compound & symmetry & case & theory & remark & result \\
\hline
CuO & P4_2/mmc, no. 131 & (101) facet, 5.1 Å slab & PBE & - & mean distance to the nearest neighbour 1.862 Å; distance between the film's outermost nuclei 3.575 Å; shortest distance between two atoms 1.835 Å \\
BaSeS3 & P2_1/m, no. 11 & (100) facet, 5.4 Å slab & PBEsol & - & mean distance to the nearest neighbour 2.391 Å; distance between the film's outermost nuclei 3.012 Å; shortest distance between two atoms 2.199 Å \\
TiWN & P3m1, no. 156 & (11-20) facet, 7.5 Å slab & PBEsol & - & mean distance to the nearest neighbour 2.021 Å; distance between the film's outermost nuclei 5.983 Å; shortest distance between two atoms 1.957 Å \\
Pd3Zn & P63/mmc & (0001) surface, 6.8 Å film & PBE & - & mean distance to the nearest neighbour 2.730 Å; distance between the film's outermost nuclei 4.499 Å; shortest distance between two atoms 2.706 Å \\
PdSe2 & Pa-3 & (100) surface, 15.8 Å film & PBEsol & - & mean distance to the nearest neighbour 2.465 Å; distance between the film's outermost nuclei 13.91 Å; shortest distance between two atoms 2.404 Å \\
GeBiSbTe4 & R3m & sheet, 1 layer & rVV10 & - & mean distance to the nearest neighbour 3.036 Å; height between the outermost atoms 11.44 Å; lattice constant a 4.338 Å \\
polar orthorhombic ZrO2 & - & (100) facet, 5.3 Å slab & PBEsol & doubtful: the cells may differ in a second way, such as a distortion that only some of them made, so their differences needn't come from the stated change & mean distance to the nearest neighbour 2.006 Å; shortest distance between two atoms 2.002 Å \\
ilmenite CdTiO3 & - & (10-11) facet, 17.4 Å slab & r2SCAN & - & mean distance to the nearest neighbour 1.937 Å; distance between the film's outermost nuclei 16.81 Å; shortest distance between two atoms 1.765 Å \\
Hg2ZnTe3 & Imm2, no. 44 & (010) facet, 6.9 Å slab & r2SCAN & - & mean distance to the nearest neighbour 2.703 Å; distance between the film's outermost nuclei 4.690 Å; shortest distance between two atoms 2.652 Å \\
Mn2FeSn & Ama2, no. 40 & (100) facet, 4.3 Å slab & PBE & - & mean distance to the nearest neighbour 2.563 Å; distance between the film's outermost nuclei 2.979 Å; shortest distance between two atoms 2.346 Å \\
Sn2PtS3Se3 & Cm & sheet, 2 layers & r2SCAN+rVV10 & - & mean distance to the nearest neighbour 2.518 Å; height between the outermost atoms 9.137 Å; mean spacing of the layers 5.940 Å \\
FePtPd2Ni2 & C2, no. 5 & (100) facet, 4.3 Å slab & PBEsol & - & mean distance to the nearest neighbour 2.486 Å; distance between the film's outermost nuclei 2.370 Å; shortest distance between two atoms 2.405 Å \\
Mo2Fe & Fmmm, no. 69 & (001) facet, 19.3 Å slab & PBE & - & mean distance to the nearest neighbour 2.590 Å; distance between the film's outermost nuclei 16.95 Å; shortest distance between two atoms 2.568 Å \\
rock-salt YbS & Fm-3m & (001) surface, 11.3 Å film & r2SCAN & doubtful & mean distance to the nearest neighbour 2.741 Å; shortest distance between two atoms 2.702 Å \\
TiSiC2 & P3m1 & (11-20) surface, 6.4 Å film & PBE & - & mean distance to the nearest neighbour 1.884 Å; distance between the film's outermost nuclei 5.016 Å; shortest distance between two atoms 1.793 Å \\
WTaSi4 & Cmmm, no. 65 & (100) facet, 6.9 Å slab & PBE & - & mean distance to the nearest neighbour 2.581 Å; distance between the film's outermost nuclei 4.806 Å; shortest distance between two atoms 2.502 Å \\
Si3N4 & - & film with its surfaces parallel to the (0001) planes, ~7 Å thick, outermost N replaced by As & LDA & - & mean distance to the nearest neighbour 1.781 Å; height between the outermost atoms 8.214 Å; distance from a replaced site to the nearest atom of the rest of the film 2.795 Å \\
MgCu3 & R-3m & (11-20) surface, 6.8 Å film & PBEsol & - & mean distance to the nearest neighbour 2.477 Å; distance between the film's outermost nuclei 6.429 Å; shortest distance between two atoms 2.386 Å \\
Ta2Mo2AsP3 & Cm, no. 8 & (010) facet, 8.3 Å slab & PBEsol & - & mean distance to the nearest neighbour 2.441 Å; distance between the film's outermost nuclei 7.119 Å; shortest distance between two atoms 2.362 Å \\
SrAl4 & - & film with its surfaces parallel to the (100) planes, ~9 Å thick, outermost Sr replaced by La & PBEsol & - & mean distance to the nearest neighbour 2.791 Å; height between the outermost atoms 6.922 Å; distance from a replaced site to the nearest atom of the rest of the film 3.257 Å \\
HfCoNiSi2 & I-4m2, no. 119 & (100) facet, 3.7 Å slab & PBEsol & - & mean distance to the nearest neighbour 2.239 Å; distance between the film's outermost nuclei 3.021 Å; shortest distance between two atoms 2.188 Å \\
hexagonal La2O2S & - & (11-20) facet, 8.1 Å slab & PBE & - & mean distance to the nearest neighbour 2.428 Å; distance between the film's outermost nuclei 6.207 Å; shortest distance between two atoms 2.273 Å \\
ZrS2 & P21/c & (001) surface, 9.3 Å film & PBEsol & - & mean distance to the nearest neighbour 2.451 Å; distance between the film's outermost nuclei 8.719 Å; shortest distance between two atoms 2.355 Å \\
Mn & Fm-3m, no. 225 & (110) facet, 12.4 Å slab & PBE & doubtful & mean distance to the nearest neighbour 2.366 Å; distance between the film's outermost nuclei 10.78 Å; shortest distance between two atoms 2.269 Å \\
Li2AgSn & Fm-3m, no. 225 & (110) facet, 6.9 Å slab & PBE & - & mean distance to the nearest neighbour 2.766 Å; distance between the film's outermost nuclei 4.885 Å; shortest distance between two atoms 2.655 Å \\
PbSnTe2 & C2/m, no. 12 & (010) facet, 11.5 Å slab & PBE & - & mean distance to the nearest neighbour 3.103 Å; distance between the film's outermost nuclei 9.167 Å; shortest distance between two atoms 3.031 Å \\
Fe2O3 & R-3c, no. 167 & (0001) facet, 4.4 Å slab & PBEsol & doubtful & mean distance to the nearest neighbour 1.787 Å; distance between the film's outermost nuclei 3.210 Å; shortest distance between two atoms 1.764 Å \\
LiBC5 & Amm2, no. 38 & (010) facet, 3.8 Å slab & PBE & - & mean distance to the nearest neighbour 1.456 Å; distance between the film's outermost nuclei 2.554 Å; shortest distance between two atoms 1.253 Å \\
TiSi & - & film with its surfaces parallel to the (100) planes, ~11 Å thick, outermost Ti replaced by Nb & PBEsol & - & mean distance to the nearest neighbour 2.613 Å; height between the outermost atoms 9.102 Å; distance from a replaced site to the nearest atom of the rest of the film 2.596 Å \\
CoAu & P4/mmm & (110) surface, 3.9 Å film & PBE & - & mean distance to the nearest neighbour 2.488 Å; distance between the film's outermost nuclei 2.272 Å; shortest distance between two atoms 2.351 Å \\
YVO4 & I41/amd & (110) surface, 5.0 Å film & PBEsol & - & mean distance to the nearest neighbour 1.797 Å; distance between the film's outermost nuclei 4.494 Å; shortest distance between two atoms 1.689 Å \\
GeSi4C & Cm, no. 8 & (010) facet, 3.6 Å slab & PBE & - & mean distance to the nearest neighbour 1.989 Å; distance between the film's outermost nuclei 2.805 Å; shortest distance between two atoms 1.788 Å \\